Computed values

- Ge8Te7Se (space group R3m): r2SCAN with spin–orbit coupling (remark: The undoped crystal's own electrons and holes change the coefficient by 10 μV/K or more up to 10¹⁸ per cm³ at 600 K and up to 10¹⁹ at 900 K, and the second set's often at heavier doping and lower temperature too. Those values hang on the gap, and on giving electrons and holes the same relaxation time. r2SCAN usually makes a gap too narrow. HSE06 gives these bands a gap of 0.52 eV) a-axis electrical conductivity per relaxation time σ/τ of the undoped material at 300 K 0.0016 ×10¹⁸ per Ω m s, a-axis electrical conductivity per relaxation time σ/τ of the undoped material at 600 K 0.18 ×10¹⁸ per Ω m s, a-axis electrical conductivity per relaxation time σ/τ of the undoped material at 900 K 1.3 ×10¹⁸ per Ω m s, σ_cc/τ at zero doping and T = 300 K 0.0032 ×10¹⁸ per Ω m s, σ_cc/τ at zero doping and T = 600 K 0.24 ×10¹⁸ per Ω m s, σ_cc/τ at zero doping and T = 900 K 1.3 ×10¹⁸ per Ω m s